Computed values

* monoclinic Cu$_5$Al (space group P2/m): MACE-MPA-0 (machine-learned potential) E$_{form}$ -0.09 eV atom⁻¹
* tetragonal InSc$_4$N$_5$ (space group I4/m): MACE-MPA-0 (machine-learned potential) E$_{form}$ -1.51 eV atom⁻¹
* rhombohedral GaIn$_6$As$_7$ (space group R3): LDA E$_{form}$ -0.24 eV atom⁻¹
* tetragonal GaIn$_2$BSb$_4$ (space group I$\bar{4}$2m): r²SCAN+SOC E$_{form}$ 0.02 eV atom⁻¹
* FeIrNiAl (space group Pmmm): MS-B86bl E$_{form}$ -0.45 eV atom⁻¹
* tetragonal Al$_8$Ga$_4$PtCuY$_2$ (space group I4/mmm): r2SCAN E$_{form}$ -0.55 eV atom⁻¹
* LuMoO4 (space group C2/c): PBEsol E$_{form}$ -2.72 eV atom⁻¹
* ScLiCs2Cl6 (space group Fm-3m, no. 225): optPBE-vdW E$_{form}$ -2.34 eV atom⁻¹
* hexagonal Sn$_4$Co$_2$Y$_3$ (space group P$\bar{6}$): PET-OMat-S (machine-learned potential) E$_{form}$ -0.53 eV atom⁻¹
* trigonal GaAlN$_2$ (space group P$\bar{3}$m1): RPA@r²SCAN E$_{form}$ -0.79 eV atom⁻¹
* Ta4Nb3W (space group P4/mmm): r2SCAN E$_{form}$ -0.02 eV atom⁻¹
* orthorhombic ZnHgCd$_2$Se$_4$ (space group Imm2): PET-OMat-S (machine-learned potential) E$_{form}$ -0.52 eV atom⁻¹
* tetragonal Co$_2$CdMgTe$_4$ (space group I$\bar{4}$m2): r2SCAN E$_{form}$ -0.20 eV atom⁻¹
* tetragonal In$_4$P$_3$Bi (space group I$\bar{4}$2m): PBEsol E$_{form}$ -0.09 eV atom⁻¹
* La3RuGa2Zn3 (space group P-62m): PET-OMat-S (machine-learned potential) E$_{form}$ -0.42 eV atom⁻¹
* hexagonal Fe$_6$CGe$_2$ (space group P$\bar{6}$2m): r2SCAN E$_{form}$ 0.08 eV atom⁻¹